First-principles data

α-cristobalite SiO2(101) with 4.9 F per nm², then modified (O replaced by 2 F: 0.6 per nm²), recoil ejection of SiF2 from the surface, kick along the outward normal to the group SiF2 as a whole, which has 2 Si-O bonds to the surface and whose Si lies 1.00 Å below the highest atom, 1.63 nm² cell at 0 K, one trajectory after a recoil of 17.87 eV, the departing fragment being the kicked atoms with any ligands that hung on them, less any that have broken away by r2SCAN molecular dynamics => F_max, restoring force on the departing fragment 9.84 eV/Å, fragment rise at F_max 1.08 Å
hydroxylated (0001) surface of α-Al2O3, with 15.3 nm⁻² bridging OH, recoil ejection of Al from the surface, kick along the outward normal to the Al atom, which has 6 Al-O bonds to the surface and lies 1.76 Å below the highest atom, 1.37 nm² cell at 0 K, one trajectory after a recoil of 8.111 eV, the departing fragment being the kicked atoms with any ligands that hung on them, less any that have broken away by r2SCAN molecular dynamics (remark: may be off, as the trajectory didn't conserve energy well) => F_max, restoring force on the departing fragment 7.46 eV/Å, fragment rise at F_max 0.53 Å
aluminum (110) (clean starting surface, added bromine coverage 8.9 nm⁻²), recoil ejection of AlBr2 from the surface, single-trajectory MD, 2.983 eV recoil of the whole AlBr2 group along the outward surface normal, 2 Al-Br bonds to the surface, Al 1.16 Å below the highest atom, 0.90 nm² cell, 0 K, departing fragment including ligands taken along by the kicked atoms and excluding any that broke off by r2SCAN molecular dynamics => F_max, restoring force on the departing fragment 2.33 eV/Å, fragment rise at F_max 1.13 Å
reconstructed clean m-HfO2(001) surface, subsequently with O exchanged for 2 F (11.4 per nm²), recoil ejection of HfF from the surface, Hf at z_top − 1.41 Å (z_top = highest atom), HfF kicked as one unit along the outward normal with its shared ligands, bonded to the surface via 3 Hf-O, 3 Hf-F and 1 F-Hf, A = 1.06 nm², T = 0 K, 22.13 eV recoil, single trajectory, fragment = kicked atoms + ligands that went with them − any that came off by r2SCAN molecular dynamics (remark: may be off, as the trajectory didn't conserve energy well) => F_max, restoring force on the departing fragment 8.42 eV/Å, fragment rise at F_max 0.67 Å